Computed values

With r2SCAN meta-GGA, we obtain for H_i–B_Ge in diamond-cubic germanium (trigonal C_3v center with net charge 0, cell parameters taken from experiment) a d(B–H) at the defect (64-atom host supercell, 1 k-point) of 1.300 Å and a net integrated spin magnetization of 0 Bohr magnetons.
With r2SCAN meta-GGA, we obtain for H_i–B_N in h-boron nitride in P6_3/mmc (experimental lattice parameters, charge state -1, Cs symmetry) a d_min(B–H) at the defect of 1.210 Å and a net integrated spin magnetization of 0 Bohr magnetons.
With r2SCAN+rVV10, we obtain for a B atom (bonded to H and 2 N; one of 3 alike) of gaseous borazine (one molecule in free space) a B-H bond distance of 1.19 Å and a B-N bond distance of 1.43 Å.